Formula  Symmetry  Case  Method  Remark  Result
reaction Ru(Me-amd)2(CO)2(g) + 10/3 O3(g) → Ru(s) + 6 CO2(g) + 4 HCN(g) + 7 H2(g)  -  Me-amd: N,N'-dimethylacetamidinate  ωB97M(2) with measured sublimation enthalpies  the same calculation in ωB97M-V missed its lab check  change in enthalpy on reaction, ΔH, at 298 K -21.56 eV
hexagonal La2O3  -  (F_O–Si_La) defect complex, charge +1, spin 1/2, on the O site with 6 La at a mean 2.73 Å, about C1 symmetry, nucleus: La with 7 O at 2.34 to 2.79 Å, 3.85 Å from the atom with the most spin  DD-PBE0 on HSE06 geometries  this charge is never the stable one; the cell is far too small for this state  atomic spin population (Voronoi partitioning) 0.005 electrons
SiHCl3 adsorbate on the Si-terminated (011) surface of PtSi (axis setting b < a < c) precovered with 5.1 F atoms per nm²  -  supercell area of 1.58 nm²  optB88-vdW//rev-vdW-DF2  the same calculation in rev-vdW-DF2 missed its lab check on clean surfaces  adsorption energy, with more negative values meaning stronger binding -0.48 eV; weakening of adsorption relative to the clean surface (positive if weaker) 0.01 eV
C  Fd-3m  (Be_C–H_i) defect complex, net magnetization 1 μB (q = 0), 0 μB (q = -1)  hybrid DFT (HSE06)  such values missed their lab check  energy released on relaxing charge state 0 from the equilibrium geometry of charge state -1 to its own 0.25 eV; HR factor, q = 0, starting at the q = -1 geometry 2.5; effective mode energy in charge state 0, one-dimensional 0/-1 configuration coordinate 99 meV; energy released on relaxing charge state -1 from the equilibrium geometry of charge state 0 to its own 0.35 eV; HR factor, q = -1, starting at the q = 0 geometry 2.8; effective mode energy in charge state -1, one-dimensional 0/-1 configuration coordinate 125 meV
RhCl adsorbed on Si-terminated MnP-structured RhSi(011) (b < a < c) precovered with 7.6 Cl nm⁻²  -  supercell area of 1.58 nm²  optB88-vdW//rev-vdW-DF2  the same calculation in rev-vdW-DF2 missed its lab check on clean surfaces; the surface itself rearranges; the layer rearranges into a higher form than its reference, and a lower one may exist  ΔE_f (vs. Rh(s), HCl(g), H2(g)) 0.14 eV
second transition state in the aqueous cleavage of the Hf-N bond of HfF3-NHHf(OH)3 (a cluster model of the oxidised surface of a nitride of Hf) by H2O2 (keeping its O-O bond)  -  3 further explicit waters, etchant at 1 mol/L, a path on which the metal first binds the new group; at this point: H transfer  B3LYP-D4/C-PCM  -  Hf(central)–N(leaving) bond length 2.304 Å; unsigned wavenumber of the imaginary mode 246 cm^-1
homogeneous gas reaction in which MoOCl4 and GeH4 swap ligands to yield MoH(O)Cl3 and GeH3Cl  -  -  ωB97X-D3(BJ)  -  new Ge–Cl bond length in the second product 2.15 Å; MBO of the newly formed Ge–Cl bond in product 2 1.01; Ge Hirshfeld charge (product 2) 0.33 e
polar orthorhombic HfO2  Pca2_1  (Ta_Hf–Zr_Hf) defect complex, charge -1, spin 1, about C1 symmetry, nucleus: O with 1 Hf at 2.01 Å, 1 Zr at 2.08 Å and 1 Ta at 2.16 Å, 2.16 Å from the atom with the most spin  r2SCAN on HSE06 geometries  the electron may be partly the host's own; in a test radical the isotropic part was over 25% off the all-electron value  Fermi contact hyperfine coupling a_iso of ¹⁷O -2.16 MHz; ¹⁷O anisotropic hfi parameter (A∥ − a)/2 1.11 MHz
reaction Ti(N(CH3)2)2Cl2* → Ti(N(CH3)2)2Cl* + Cl* on Al-terminated Al3Ti(110) precovered with 8.6 C per nm²  -  supercell area of 1.4 nm²  RPBE//rev-vdW-DF2  the surface itself rearranges; the layer rearranges into a lower form than its reference; it may split as it lands; the layer has a lower arrangement that the search missed; the barrier may be too high, as the path starts above the reactants' lowest state; counts from the reactant's rearranged layer; may include a further rebuilding of the surface; the barrier may be too low, as DFT didn't follow the whole path  activation energy from the adsorbed reactant 0.29 eV
perovskite SrTiO3 with 2 Sr replaced by Ba and 2 Ti by Hf in a supercell of 8 formula units  -  one quasirandom cell, free-standing (stress-free), SG Cc (No. 9)  DFT-LDA  not checked against measurements  computed band gap 2.24 eV
β-Si3N4(0001) surface with 6.0 NH2/nm² and 6.0 NH/nm²  -  reaction N-H* + N-Zr(C5H5)(NMe2)2* → (N)2Zr(C5H5)(NMe2)* + HNMe2 (later ligand exchange; following N-H* + ZrCp(NMe2)3 → N-Zr(C5H5)(NMe2)2* + HNMe2; the grafted Zr is bonded to one NH of the surface), cell area 1.50 nm²  HSE06-D3(BJ)//r2SCAN+rVV10  -  computed pre-reaction bandgap of the thin slab with surface states included 4.11 eV; pre-reaction HOMO level of the slab relative to E_vac -4.94 eV; vacuum-referenced LUMO level of the slab prior to the reaction -0.82 eV
the aqueous oxidation of the Si-H bond of Si(SiH3)2(OH)-H (a cluster model of silicon) by H2O2 with HF  -  3 further explicit waters, etchant at 1 mol/L, its parts already together, multistep oxidation  DLPNO-CCSD(T)/CBS//B3LYP-D4 plus ωB97M-V/SMD solvation  this method missed its lab check; the change with temperature is unreliable  base-10 logarithm of the per-bond Eyring rate in s⁻¹ at 80 °C and a pre-associated etchant concentration of 1 mol L⁻¹ -5.4
unpassivated surface of amorphous InGaZnO4  -  etch step *InCl + HCl(g) → *InCl-Cl + H (on 1 O) (HCl splitting its H-Cl bond; once the site has reacted with 1 HCl), site with four In–O bonds (1.96, 2.01, 2.13, 2.22 Å) on one In in the starting structure, 1.16 nm² per cell  r2SCAN+rVV10  one patch of a glass that a learned potential made; the reference surface relaxed to a lower form; the site starts with other ligands than the equation's  new In-Cl bond length in the product 2.38 Å
homogeneous gas-phase protolytic reaction between GeH4 and PH3 producing GeH3PH2 and H2  -  -  r2SCAN-D4//ωB97X-D3(BJ)  the same calculation in ωB97M-V missed its lab check on activation energies  activation enthalpy ΔH‡ at 298 K for the singlet pathway from isolated reactants 225.1 kJ mol⁻¹
O3≡Si• dangling bond near the SiO2/Si0.75Ge0.25(110) interface, with the Si0.75Ge0.25 pseudomorphically strained to Si  -  4.3 Å into the amorphous SiO2 from interface 2, total charge 0, reaction: Si-H + HCl → Si-Cl + H2  r2SCAN+rVV10  one path at one site in one model; not checked against measurements  transition-state energy relative to the isolated neutral passivated site and gas-phase HCl 1.68 eV; energy of the final state with respect to the neutral passivated site alone and a free HCl molecule -0.82 eV; asymptotic reaction energy (separated reactants to separated products) -0.83 eV
the reaction Ir(hfac)(CO)2* → Ir(CO)2* + hfac* on Ir(111) precovered with 5.0 O per nm²  -  1.61 nm² cell, hfac: hexafluoroacetylacetonate  rev-vdW-DF2  the barrier may be far too high, as the path may not begin at the reactant's lowest pose; DFT didn't follow the whole path  TS Ir···O distance (bond cleavage) 2.71 Å; magnitude of the imaginary vibrational wavenumber at the saddle point, slab kept rigid 68 cm^-1; net atomic Bader charges summed over the adsorbate in the transition state -0.60 e; zero-point energy correction to the forward activation energy -0.06 eV
a-InGaZnO (In:Ga:Zn = 3:1:1)  -  O atom (neighbours Ga at 1.86 Å (which has 4 O), In at 2.14 Å (6 O), Zn at 2.15 Å (5 O), In at 2.17 Å (6 O)), sample 8, generated by quenching, no defect introduced, smeared by 1 eV, energy axis anchored to the peak position measured for ZnO  r2SCAN with a full core hole  such values missed their lab check; a learned potential made the glass  E_onset (O K-edge, σ = 0.25 Mb) 532.56 eV; spectral centroid E_c of the oxygen K-edge absorption in the range 528 to 548 eV 538.33 eV; energy position of peak 1 of 2 in the O K-edge X-ray absorption near-edge structure 534.6 eV; position of the 2nd of 2 oxygen K-edge absorption peaks 538.1 eV
Ruddlesden-Popper Sr4Hf3O10  -  (001) film at 0% biaxial strain, space group P21/c, the ideal Ruddlesden-Popper cell's axes a ≤ b, single domain at 0 K and fixed strain  r2SCAN+rVV10 with PBEsol's Born charges and ε∞  not checked against measurements; the Ruddlesden-Popper cell can't hold tilts that may lower it  smallest principal value of the zero-frequency dielectric tensor 18.9; intermediate principal component of the diagonalized static dielectric tensor 23.8; ε_static (largest eigenvalue) 32.1
free-standing (100) slab of polar orthorhombic (Pca21) Hf0.5Zr0.5O2 with 6 cation layers  -  polar axis c, Hf and Zr in alternate planes, 1×2 cell, bare, doped with 1 Ce for Hf per 51 Å² cell, dopants in the second cation layer at the face with the lower vacuum level before doping  r2SCAN+rVV10  not checked against measurements  Ce solution energy with fluorite CeO2 as the Ce source and monoclinic HfO2 as the sink 0.551 eV per Ce; vacuum-level shift on doping at the face where the level was initially higher minus that at the face where it was initially lower 0.06 eV
Cu solute atom in the [001]-tilt Σ5 (210) symmetric grain boundary of bcc W  -  one impurity atom per 0.90 nm²  RPBE  the same calculation in r2SCAN missed its lab check  segregation energy at the most stable site, relative to a substitutional site in bulk W (negative = favorable segregation) -1.46 eV
a-InGaZnO (In:Ga:Zn = 1:2:1)  -  Ga atom (bonded to 4 O at 1.80 to 1.92 Å), defect-free quenched configuration #7  HSE06 on r2SCAN geometries  such values missed their lab check; a learned potential made the glass; the sign means little, as η is near 1  ⁷¹Ga QCC (C_Q) -19.2 MHz
HfZrO4  Pc  W on Hf's site next to interstitial H, net spin 2 μB at charge +1 and 1 μB at charge 0, in a metastable form at charge 0  DD-r2SCAN + one-dimensional multiphonon theory with HSE06 coupling  a lower electronic state was found; from an extrapolated curve; near or past the s-wave limit, so it only shows fast capture; such values missed their lab check badly, and real capture can be far faster  direct MPE electron capture cross section at 300 K (initial charge +1) 1.8e-13 cm²
(101)-oriented α-cristobalite SiO2 with a single-silanol surface concentration of 4.9 × 10¹⁴ cm⁻²  -  C atom (in C4H13N2OV; bonded to 3 H and N; one of 4 alike) of the adsorbed product of the step O-V(NMe2)3* + H2O → O-V(NMe2)2(OH)* + HNMe2 (earlier: V(NMe2)4 binds at O-H and loses NMe2 as HNMe2), adsorbed at a surface density of 0.61 × 10¹⁴ per cm²  HSE06 ΔSCF on r2SCAN+rVV10 geometries  its lab check passed, but had no case like this; the product may have lower forms  C 1s binding energy (referenced to the vacuum level of the adsorbate-free surface, calibrated to one measured line) 291.29 eV
reaction Ni(Me-amd)2(g) + 15 O3(g) → Ni(s) + 4 CO2(g) + 4 HCN(g) + 15 O2(g) + 7 H2O(g)  -  Me-amd: N,N'-dimethylacetamidinate  CCSD(T) with measured sublimation enthalpies  -  change in enthalpy on reaction, ΔH, at 298 K -53.01 eV
diamond (Fd-3m) with 3.12% of the C atoms replaced by Sn (5.5×10²¹ cm⁻³)  -  regularly spaced neutral dopants, constrained to the pristine r2SCAN cell, no SO coupling  LAK on r2SCAN geometries  not checked against measurements  rms electron–defect scattering matrix element of the dopant multiplied by supercell volume Ω, for q = 1.25 Å⁻¹ at 0.34 eV from the conduction band edge 37 eV Å³
gas-phase ligand exchange Rh(hfac)(CO)2 + Si2H6 → RhH(CO)2 + CF3C(O)CHC(CF3)OSiH2SiH3  -  hfac: hexafluoroacetylacetonate  r2SCAN-D4//ωB97X-D3(BJ)  not checked against measurements  enthalpy of the singlet transition state for step 1 of 2 relative to the separated reactants at 298 K 46.6 kJ mol⁻¹
clean rutile TiO2(110) surface  -  surface Ti atom (bonded to 5 O, and to Cl of the adsorbate; 1.0 Å below the adsorbate-free surface's top heavy atom) beside reacted SiMe3Cl (split into C3H9Si (on O) and Cl (on Ti)), adsorbed at a surface density of 0.87 × 10¹⁴ per cm²  r2SCAN on r2SCAN+rVV10 geometries  other products may be lower  atoms-in-molecules (AIM) charge on Ti in the ground state 2.27 e
Mo in the Cu (fcc) Σ27 (115)[1-10] symmetric tilt grain boundary  -  sitting substitutionally on Cu positions, solute excess counted as 1.0 solute atoms per nm²  DFT (PBEsol)  may depend on the cell's size; the functionals differ on the solute's moment  magnetic moment of the Mo solute 0.00 μ_B
Si  -  (Au_Si–Fe_i) defect complex, charge -1, spin 2, about Cs symmetry, nucleus: Si with 4 Si at 2.33 to 2.36 Å, 4.74 Å from the atom with the most spin, mean of 2 alike  r2SCAN on HSE06 geometries  the ground state is unsure; the isotropic part lacks core polarization  isotropic HFCC of ²⁹Si -13.0 MHz; b(²⁹Si) (A∥ = a + 2b) -1.82 MHz
reaction MoCp2Cl2* + H* → MoCpCl2* + CpH* on Mo(110)  -  -  rev-vdW-DF2  this method missed its lab check; the barrier may be far too high, as the path may not begin at the reactant's lowest pose; only an estimate, as no saddle converged; further bonds break past the saddle  E_TS − E_IS, with the reactants adsorbed separately as the initial state 1.01 eV
amorphous-phase As2Se3  -  one NH3 molecule, closest guest–host pair N···As at 2.48 Å, in one cell's bottleneck centred 2.09 Å from the nearest atom of the glass without the guest  transition-state theory on r2SCAN+rVV10  not checked against measurements; a learned potential made the glass; may hold only below about 10^4 Pa; a lower path may be missing; uncertain by an order of magnitude or more; a real film may be far more permeable  log10 of that cell's dilute-gas permeability in mol/(m s Pa) at 25 °C -18.8
rhombohedral perovskite LaAlO3  -  (Si_Al–V_O) defect complex, in the q = +1 charge state  DFT (r2SCAN)  such values missed their lab check, which had only other elements  La 3d XPS binding energy shift from the pristine host (initial-state approximation, one atom 2.7 Å away from the defect center) 0.01 eV; initial-state contribution to the La 3d XPS binding-energy shift from the pristine crystal, averaged over 2 atoms 2.8 Å from the defect centre -0.07 eV; La 3d XPS binding energy shift from the pristine host (initial-state approximation, one atom 2.9 Å away from the defect center) -0.08 eV; Al 2p XPS binding energy shift from the pristine host (initial-state approximation, one atom 2.9 Å away from the defect center) 0.19 eV; La 3d XPS binding energy shift from the pristine host (initial-state approximation, one atom 3.9 Å away from the defect center) 0.06 eV; Al 2p XPS binding energy shift from the pristine host (initial-state approximation, one atom 4.7 Å away from the defect center) 0.26 eV